[rev-vdW-DF2] loss of one H atom from adsorbed SiH3CH3 to the surface, forming SiH2CH3* and H*, on Si-terminated WSi2(112) in the tetragonal phase: stretched Si-H bond length in the TS geometry (bond breaking) = 1.67 Å, ν_imag of the transition state (magnitude, slab frozen) = 207 cm⁻¹, net charge on the adsorbate at the saddle point (Bader partitioning) = -0.21 e, ΔZPE‡ (forward) = -0.08 eV
[rev-vdW-DF2] SiHOCH(CH2N(CH3)2)(CH3)* → SiOCH(CH2N(CH3)2)(CH3)* + H* on the Ni(111) surface: stretched Si-H bond length in the TS geometry (bond breaking) = 1.94 Å, ν_imag of the transition state (magnitude, slab frozen) = 259 cm⁻¹, net charge on the adsorbate at the saddle point (Bader partitioning) = 0.54 e, ΔZPE‡ (forward) = -0.05 eV
[rev-vdW-DF2] dissociation of adsorbed SiH2Cl2 into adsorbed SiHCl2 and H on the Si-terminated (111) surface of C54-phase TiSi2 with 8.8 preadsorbed Si atoms per nm², slab area 1.36 × 10⁻¹⁴ cm² per cell: stretched Si-H bond length in the TS geometry (bond breaking) = 1.71 Å, ν_imag of the transition state (magnitude, slab frozen) = 268 cm⁻¹, net charge on the adsorbate at the saddle point (Bader partitioning) = -0.35 e, ΔZPE‡ (forward) = -0.10 eV
[rev-vdW-DF2] surface reaction cyclo[CH(SiH)CHCHCHCH]* → cyclo[CH(Si)CHCHCHCH]* + H* on a CsCl-type RuSi(110) surface terminated by both Ru and Si: stretched Si-H bond length in the TS geometry (bond breaking) = 3.31 Å, ν_imag of the transition state (magnitude, slab frozen) = 275 cm⁻¹, net charge on the adsorbate at the saddle point (Bader partitioning) = -0.17 e, ΔZPE‡ (forward) = -0.10 eV
[rev-vdW-DF2] the reaction SiHCl2* → SiCl2* + H* on W(110) (remark: further bonds break past the saddle): stretched Si-H bond length in the TS geometry (bond breaking) = 2.18 Å, ν_imag of the transition state (magnitude, slab frozen) = 622 cm⁻¹, net charge on the adsorbate at the saddle point (Bader partitioning) = -0.67 e, ΔZPE‡ (forward) = -0.08 eV
[rev-vdW-DF2] cyclo[CH(SiH2)CHCHCHCH]* → cyclo[CH(SiH)CHCHCHCH]* + H* on the Si-terminated (10-12) surface of NbSi2: stretched Si-H bond length in the TS geometry (bond breaking) = 2.08 Å, ν_imag of the transition state (magnitude, slab frozen) = 541 cm⁻¹, net charge on the adsorbate at the saddle point (Bader partitioning) = -1.66 e, ΔZPE‡ (forward) = -0.10 eV
[rev-vdW-DF2] reaction Si3H8* + Br* → SiH3SiH2SiH2* + HBr* on Si-terminated ZrSi2(021) (axes c < a < b): stretched Si-H bond length in the TS geometry (bond breaking) = 1.99 Å, r(H···Br) of the newly forming bond in the transition structure = 1.63 Å, ν_imag of the transition state (magnitude, slab frozen) = 363 cm⁻¹, net charge on the adsorbate at the saddle point (Bader partitioning) = -0.33 e, ΔZPE‡ (forward) = -0.11 eV
[rev-vdW-DF2] dissociation of adsorbed SiH2(CH3)2 into adsorbed SiH(CH3)2 and H on Mo(110) (remark: it probably has a faster way to split): stretched Si-H bond length in the TS geometry (bond breaking) = 1.91 Å, ν_imag of the transition state (magnitude, slab frozen) = 260 cm⁻¹, net charge on the adsorbate at the saddle point (Bader partitioning) = -0.57 e, ΔZPE‡ (forward) = -0.03 eV
[rev-vdW-DF2] reaction cyclo[CH(SiH3)CHCHCHCH]* → cyclo[CH(SiH2)CHCHCHCH]* + H* on Si-terminated TiSi(210) (axes b < c < a): stretched Si-H bond length in the TS geometry (bond breaking) = 1.93 Å, ν_imag of the transition state (magnitude, slab frozen) = 367 cm⁻¹, net charge on the adsorbate at the saddle point (Bader partitioning) = -1.22 e, ΔZPE‡ (forward) = -0.11 eV
[rev-vdW-DF2] the reaction SiH2Cl* → SiHCl* + H* on Ni/Si-terminated NiSi(010) (axes b < a < c) (remark: the barrier may be too low, as DFT didn't follow the whole path): stretched Si-H bond length in the TS geometry (bond breaking) = 2.59 Å, ν_imag of the transition state (magnitude, slab frozen) = 382 cm⁻¹, net charge on the adsorbate at the saddle point (Bader partitioning) = -0.07 e, ΔZPE‡ (forward) = -0.08 eV
[rev-vdW-DF2] Si2H6* + Cl* → SiH3SiH2* + HCl* on Si-terminated RhSi(011) (MnP-type, b < a < c) (remark: further bonds break past the saddle): stretched Si-H bond length in the TS geometry (bond breaking) = 2.20 Å, r(H···Cl) of the newly forming bond in the transition structure = 1.49 Å, ν_imag of the transition state (magnitude, slab frozen) = 417 cm⁻¹, net charge on the adsorbate at the saddle point (Bader partitioning) = -0.21 e, ΔZPE‡ (forward) = -0.09 eV
[rev-vdW-DF2] dissociation of adsorbed SiH2F2 into adsorbed SiHF2 and H on the Co/Si-terminated CoSi(100) surface (remark: it probably has a faster way to split): stretched Si-H bond length in the TS geometry (bond breaking) = 2.22 Å, ν_imag of the transition state (magnitude, slab frozen) = 300 cm⁻¹, net charge on the adsorbate at the saddle point (Bader partitioning) = -0.26 e, ΔZPE‡ (forward) = -0.11 eV
[rev-vdW-DF2] the reaction Si3H8* → SiH3SiHSiH3* + H* on Si-terminated hexagonal MoSi2(10-11) (remark: the saddle is mainly another motion than the bond's breaking): stretched Si-H bond length in the TS geometry (bond breaking) = 1.53 Å, ν_imag of the transition state (magnitude, slab frozen) = 27 cm⁻¹, net charge on the adsorbate at the saddle point (Bader partitioning) = -0.02 e, ΔZPE‡ (forward) = -0.02 eV
[rev-vdW-DF2] SiHOC(CH3)(CHC(CH3)(O))* → SiOC(CH3)(CHC(CH3)(O))* + H* on the Si-terminated PtSi(011) surface (b < a < c): stretched Si-H bond length in the TS geometry (bond breaking) = 1.98 Å, ν_imag of the transition state (magnitude, slab frozen) = 646 cm⁻¹, net charge on the adsorbate at the saddle point (Bader partitioning) = -1.08 e, ΔZPE‡ (forward) = -0.11 eV
[rev-vdW-DF2] elementary step *SiH4 + *F → *SiH3 + *HF on the Si-terminated (011) surface of IrSi (b < a < c setting): stretched Si-H bond length in the TS geometry (bond breaking) = 1.95 Å, r(H···F) of the newly forming bond in the transition structure = 1.24 Å, ν_imag of the transition state (magnitude, slab frozen) = 1207 cm⁻¹, net charge on the adsorbate at the saddle point (Bader partitioning) = -0.45 e, ΔZPE‡ (forward) = -0.11 eV
[rev-vdW-DF2] formation of SiH3SiH2SiH2* and H* from adsorbed Si3H8 on (010)-oriented ScSi with Sc/Si surface termination (Miller indices for c < a < b) (remark: it probably has a faster way to split): stretched Si-H bond length in the TS geometry (bond breaking) = 2.19 Å, ν_imag of the transition state (magnitude, slab frozen) = 206 cm⁻¹, net charge on the adsorbate at the saddle point (Bader partitioning) = -1.94 e, ΔZPE‡ (forward) = -0.07 eV
[rev-vdW-DF2] cyclo[CH(SiH2)CHCHCHCH]* → cyclo[CH(SiH)CHCHCHCH]* + H* on Ni-terminated δ-Ni2Si(100) (axes b < a < c): stretched Si-H bond length in the TS geometry (bond breaking) = 2.16 Å, ν_imag of the transition state (magnitude, slab frozen) = 511 cm⁻¹, net charge on the adsorbate at the saddle point (Bader partitioning) = -0.07 e, ΔZPE‡ (forward) = -0.06 eV
[rev-vdW-DF2] elementary step SiH4(ads) + I(ads) → SiH3(ads) + HI(ads) on the Si-terminated (110) surface of Mo3Si: stretched Si-H bond length in the TS geometry (bond breaking) = 4.40 Å, r(H···I) of the newly forming bond in the transition structure = 1.64 Å, ν_imag of the transition state (magnitude, slab frozen) = 141 cm⁻¹, net charge on the adsorbate at the saddle point (Bader partitioning) = -0.13 e, ΔZPE‡ (forward) = -0.06 eV
[rev-vdW-DF2] dissociation of adsorbed SiH3F into adsorbed SiH2F and H on the Si/Ti-terminated Ti5Si3(0001) surface (remark: the saddle has no imaginary mode on a rigid slab; the program warned about an electronic state; the barrier may be too low, as DFT didn't follow the whole path; it probably has a faster way to split; the saddle is mainly another motion than the bond's breaking): stretched Si-H bond length in the TS geometry (bond breaking) = 2.15 Å, net charge on the adsorbate at the saddle point (Bader partitioning) = -1.25 e, ΔZPE‡ (forward) = -0.06 eV
[rev-vdW-DF2] cleavage of hydrogen from surface-bound SiH2CH2CHCH2, with SiHCH2CHCH2 and H both staying adsorbed, on NiSi2(111) terminated by silicon (remark: the saddle is mainly another motion than the bond's breaking): stretched Si-H bond length in the TS geometry (bond breaking) = 1.52 Å, ν_imag of the transition state (magnitude, slab frozen) = 97 cm⁻¹, net charge on the adsorbate at the saddle point (Bader partitioning) = -1.04 e, ΔZPE‡ (forward) = -0.03 eV
[rev-vdW-DF2] cleavage of hydrogen from surface-bound SiHF3, with SiF3 and H both staying adsorbed, on CoSi2(111) terminated by silicon (remark: DFT didn't follow the whole path): stretched Si-H bond length in the TS geometry (bond breaking) = 1.52 Å, ν_imag of the transition state (magnitude, slab frozen) = 49 cm⁻¹, net charge on the adsorbate at the saddle point (Bader partitioning) = -0.03 e, ΔZPE‡ (forward) = -0.04 eV
[rev-vdW-DF2] cyclo[C(CF3)CHC(CF3)OSiHO]* + * → cyclo[C(CF3)CHC(CF3)OSiO]* + H* over Ir(211) (remark: the saddle is mainly another motion than the bond's breaking): stretched Si-H bond length in the TS geometry (bond breaking) = 1.51 Å, ν_imag of the transition state (magnitude, slab frozen) = 139 cm⁻¹, net charge on the adsorbate at the saddle point (Bader partitioning) = 0.11 e, ΔZPE‡ (forward) = -0.05 eV
[rev-vdW-DF2] dissociation of adsorbed SiH2OC(CH3)(CHC(CH3)(O)) into adsorbed SiHOC(CH3)(CHC(CH3)(O)) and an adsorbed H atom on the (0001) surface of Co (remark: the barrier may be far too high, as the path may not begin at the reactant's lowest pose): stretched Si-H bond length in the TS geometry (bond breaking) = 2.02 Å, ν_imag of the transition state (magnitude, slab frozen) = 402 cm⁻¹, net charge on the adsorbate at the saddle point (Bader partitioning) = -0.49 e, ΔZPE‡ (forward) = -0.01 eV
[rev-vdW-DF2] splitting of adsorbed SiHOCH3 into adsorbed SiOCH3 and one hydrogen adatom on the silicon-terminated (210) face of HfSi (axis lengths b < c < a): stretched Si-H bond length in the TS geometry (bond breaking) = 2.15 Å, ν_imag of the transition state (magnitude, slab frozen) = 752 cm⁻¹, net charge on the adsorbate at the saddle point (Bader partitioning) = -0.71 e, ΔZPE‡ (forward) = -0.09 eV